First-principles data

HSE06-D3(BJ)//r2SCAN+rVV10 predicts that the reaction O-Mg(C5H5)* + H2 → O-MgH* + CpH (co-reactant's ligand exchange; following O-H* + MgCp2 → O-Mg(C5H5)* + CpH; the grafted Mg is bonded to one O and one OH of the surface) on α-cristobalite SiO2(101) with a single-silanol density of 4.9 nm⁻² (1.63 nm² cell) has a calculated pre-reaction bandgap of the thin slab with surface states included of 4.80 eV, an E_HOMO (slab, vs. vacuum, before reaction) of -6.37 eV, an energy of the slab's lowest unoccupied state relative to the vacuum level before reaction of -1.57 eV, a calculated band gap Eg of the thin slab with surface states at the transition-state geometry of 5.22 eV, a calculated gap between the highest occupied and lowest unoccupied levels of the reacted thin slab (surface states included, any gaseous product removed) of 6.01 eV and an E_HOMO − E_vac of the slab after the reaction step with any gaseous product removed of -7.49 eV.

HSE06-D3(BJ)//r2SCAN+rVV10 predicts that the etch step *Zr + *OH + HF(g) + H2O(g) → *Zr-F + H2O(g) + H2O(g) (HF turning OH into H2O, with H2O as the proton's relay) on monoclinic ZrO2(-111) hydroxylated with 2.3 terminal and 2.3 bridging OH plus 2.3 H2O per nm² (1.33 nm² cell) has a calculated pre-reaction bandgap of the thin slab with surface states of 5.58 eV, a HOMO level of the slab before the etch step (E_vac = 0) of -7.37 eV, a slab LUMO energy vs. vacuum before the reaction step of -1.79 eV, a calculated electronic band gap of the thin slab model at the end of the step, including surface states, with any evolved gas removed of 5.54 eV, an E_HOMO − E_vac of the slab (after the step, any gaseous product desorbed) of -7.37 eV and a vacuum-aligned lowest unoccupied level of the product slab, free of gaseous products of -1.83 eV.

HSE06-D3(BJ)//r2SCAN+rVV10 predicts that the etch step (*Ge)GeHCl2 + H2O(g) → *GeH + GeHCl2(OH)(g) (H2O breaking the last Ge-Ge back bond) on Ge(111) with a single hydrogen atom chemisorbed on each first-layer germanium atom (1.25 nm² cell) (remark: its k-points omit Γ, so the gap may be too wide) has a calculated pre-reaction bandgap of the thin slab with surface states of 1.82 eV, a HOMO level of the slab before the etch step (E_vac = 0) of -5.32 eV, a slab LUMO energy vs. vacuum before the reaction step of -3.50 eV, a calculated energy gap Eg of the thin slab with its surface states at the transition state of 1.79 eV, a calculated electronic band gap of the thin slab model at the end of the step, including surface states, with any evolved gas removed of 1.82 eV and an E_HOMO − E_vac of the slab (after the step, any gaseous product desorbed) of -4.87 eV.

r2SCAN+rVV10 gives the etch step (*Si)CH3 → *SiH + CH2(g) (CH2 leaving; once the site has reacted with 2 H2) on SiC (4H polytype, (000-1) surface, each top C singly H-terminated) (0.98 nm² cell) (remark: may include the relief of strain in an etched pit; on the hexagonally stacked one of this polytype's two terraces) a calculated electronic band gap of the thin slab model at the end of the step, including surface states, with any evolved gas removed of 2.82 eV.

HSE06-D3(BJ)//r2SCAN+rVV10 predicts that the reaction InCH3(g) → InCH3* (adsorption of a growth species) on clean AlAs(001) c(4×4)β (1.28 nm² cell) (remark: a bond of the slab itself opens; its k-points omit Γ, so the gap may be too wide) has a calculated Eg,slab before adsorption, surface states included of 1.63 eV, an E_HOMO (vs. vacuum) of the slab before adsorption of -5.55 eV, a bottom of the unoccupied states of the slab before adsorption, relative to the vacuum level of -3.92 eV, a calculated slab band gap after adsorption of 1.25 eV, a highest occupied state of the adsorbate-covered slab, with respect to vacuum of -5.03 eV and an E_LUMO − E_vac of the slab with the molecule adsorbed of -3.78 eV.

HSE06-D3(BJ)//r2SCAN+rVV10 gives the etch step (*Si)2(*SiF)SiF → the surface without it + SiF2(g) (SiF2 leaving, with its neighbour's F; doped with P; P in place of a subsurface Si, two bonds from the site) on Si(100)-(2×1), with one F on each dimer atom (1.18 nm² cell) (remark: a state is metallic, and so sensitive to the k-mesh; its electronic state is in doubt; its k-points omit Γ, so the gap may be too wide) a calculated pre-reaction bandgap of the thin slab with surface states of 0.00 eV.

HSE06-D3(BJ)//r2SCAN+rVV10 predicts that the reaction N-AlMe(OiPr)* + N2H4 → N-Al(OiPr)(NHNH2)* + CH4 (co-reactant's ligand exchange; following N-H* + AlMe2(OiPr) → N-AlMe(OiPr)* + CH4; the grafted Al is bonded to one N and two NH2 of the surface) on β-Si3N4(0001) slab with 6.0 NH2 and 6.0 NH surface sites per nm² (1.50 nm² cell) has a calculated pre-reaction bandgap of the thin slab with surface states included of 4.31 eV, an E_HOMO (slab, vs. vacuum, before reaction) of -5.18 eV, an energy of the slab's lowest unoccupied state relative to the vacuum level before reaction of -0.87 eV, a calculated gap between the highest occupied and lowest unoccupied levels of the reacted thin slab (surface states included, any gaseous product removed) of 4.15 eV, an E_HOMO − E_vac of the slab after the reaction step with any gaseous product removed of -4.86 eV and a lowest unoccupied energy level of the product slab with respect to vacuum, without any gaseous by-product of -0.71 eV.

HSE06-D3(BJ)//r2SCAN+rVV10 gives the etch step CF4(g) → CF3 (on 1 C) + F (on 1 C) (CF4 breaking its C-F bond) on unterminated diamond(100) (2×1) with symmetric surface dimers (1.01 nm² cell) (remark: its k-points omit Γ, so the gap may be too wide; r2SCAN+rVV10's magnetism here may be an artefact) a calculated pre-reaction bandgap of the thin slab with surface states of 2.64 eV, a HOMO level of the slab before the etch step (E_vac = 0) of -6.36 eV, a slab LUMO energy vs. vacuum before the reaction step of -3.73 eV, a calculated energy gap Eg of the thin slab with its surface states at the transition state of 1.94 eV and a calculated energy gap Eg of the thin slab with its surface states after reaction, before product desorption of 2.75 eV.

HSE06-D3(BJ)//r2SCAN+rVV10 predicts that the etch step *Al + *NH2 + HCl(g) + H2O(g) → *Al-Cl + H2O(g) + NH3(g) (HCl turning NH2 into NH3, with H2O as the proton's relay) on AlN(10-10), with one NH2 on each top Al and one H on each top N (0.93 nm² cell) (remark: the saddle covers only a later part of the step) has a calculated energy gap Eg of the thin slab with its surface states at the transition state of 4.89 eV.

HSE06-D3(BJ)//r2SCAN+rVV10 predicts that the reaction NH2* + MeOH → OMe* + NH3 (surface group's replacement) on amorphous Si2N2O with 1.7 NH2, 3.4 OH and 3.4 NH per nm² (1.18 nm² cell) (remark: one patch of a glass that a learned potential made) has a calculated pre-reaction bandgap of the thin slab with surface states included of 5.19 eV, an E_HOMO (slab, vs. vacuum, before reaction) of -6.25 eV and an energy of the slab's lowest unoccupied state relative to the vacuum level before reaction of -1.06 eV.

HSE06-D3(BJ)//r2SCAN+rVV10 gives the etch step *GaBr + HBr(g) → *GaBr-Br + H (on 1 Sb), where Br is shared with Ga (HBr splitting its H-Br bond; once the site has reacted with 1 HBr) on clean GaSb(110) surface (1.58 nm² cell) (remark: its k-points omit Γ, so the gap may be too wide) a calculated pre-reaction bandgap of the thin slab with surface states of 1.65 eV, a HOMO level of the slab before the etch step (E_vac = 0) of -5.46 eV, a slab LUMO energy vs. vacuum before the reaction step of -3.80 eV and a calculated energy gap Eg of the thin slab with its surface states after reaction, before product desorption of 1.52 eV.

HSE06-D3(BJ)//r2SCAN+rVV10 predicts that the etch step *GaF3 + *O + HF(g) + H2O(g) → *GaF3-F + *O-H + H2O(g) (HF splitting its H-F bond over GaF3 and O, with H2O as the proton's relay) on fluorinated β-Ga2O3(010) with surface densities of 2.9 nm⁻² terminal F and 8.7 nm⁻² bridging F (1.37 nm² cell) (remark: the saddle covers only a later part of the step; the surface is metastable, as it has a lower form) has a calculated energy gap Eg of the thin slab with its surface states at the transition state of 4.56 eV.

HSE06-D3(BJ)//r2SCAN+rVV10 predicts that the reaction O-H* + SnMe(NMe2)3 → O-SnMe(NMe2)2* + HNMe2 (first ligand exchange) on amorphous InGaZnO4 surface with 6.9 OH groups per square nanometer (1.16 nm² cell) (remark: one patch of a glass that a learned potential made) has a calculated pre-reaction bandgap of the thin slab with surface states included of 3.00 eV, an E_HOMO (slab, vs. vacuum, before reaction) of -6.69 eV, an energy of the slab's lowest unoccupied state relative to the vacuum level before reaction of -3.68 eV, a calculated gap between the highest occupied and lowest unoccupied levels of the reacted thin slab (surface states included, any gaseous product removed) of 1.89 eV, an E_HOMO − E_vac of the slab after the reaction step with any gaseous product removed of -5.22 eV and a lowest unoccupied energy level of the product slab with respect to vacuum, without any gaseous by-product of -3.33 eV.

HSE06-D3(BJ)//r2SCAN+rVV10 predicts that the etch step (*Ge)(*GeH)(*Si)Si(OH) + HCl(g) → (*Ge)(*Si)SiCl(OH) + *GeH2 (HCl breaking the Si-Ge dimer bond) on Si0.5Ge0.5(100) with coadsorbed OH (on every dimer Si) and H (on every dimer Ge) in an alternating-side pattern along the row (at the Si that starts bonded to O at 1.66, Si at 2.36, Ge at 2.40 and Ge at 2.46 Å, whose 2.46 Å bond breaks, 1.22 nm² cell) (remark: its k-points omit Γ, so the gap may be too wide; one random arrangement of the alloy) has a calculated pre-reaction bandgap of the thin slab with surface states of 1.89 eV, a HOMO level of the slab before the etch step (E_vac = 0) of -4.99 eV, a slab LUMO energy vs. vacuum before the reaction step of -3.10 eV, a calculated electronic band gap of the thin slab model at the end of the step, including surface states, with any evolved gas removed of 1.97 eV, an E_HOMO − E_vac of the slab (after the step, any gaseous product desorbed) of -5.11 eV and a vacuum-aligned lowest unoccupied level of the product slab, free of gaseous products of -3.14 eV.

HSE06-D3(BJ)//r2SCAN+rVV10 gives the reaction OH* + N2H4 → NHNH2* + H2O (surface group's replacement) on hydroxylated monoclinic HfO2(-111), with 2.3 terminal OH and 2.3 bridging OH per nm² (1.31 nm² cell) a calculated pre-reaction bandgap of the thin slab with surface states included of 5.93 eV, an E_HOMO (slab, vs. vacuum, before reaction) of -7.76 eV, an energy of the slab's lowest unoccupied state relative to the vacuum level before reaction of -1.83 eV, a calculated gap between the highest occupied and lowest unoccupied levels of the reacted thin slab (surface states included, any gaseous product removed) of 4.62 eV, an E_HOMO − E_vac of the slab after the reaction step with any gaseous product removed of -5.88 eV and a lowest unoccupied energy level of the product slab with respect to vacuum, without any gaseous by-product of -1.25 eV.

HSE06-D3(BJ)//r2SCAN+rVV10 predicts that the etch step Cl2(g) → 2 Cl (each on 1 Cu), with the surface's Cu-Cu formed, and Cu-Cu and Cu-Cu parted (Cl2 breaking its Cl-Cl bond) on clean Cu2O(111) surface (1.24 nm² cell) (remark: its electronic state is in doubt; the surface is metastable, as it has a lower form) has a calculated energy gap Eg of the thin slab with its surface states after reaction, before product desorption of 0.69 eV.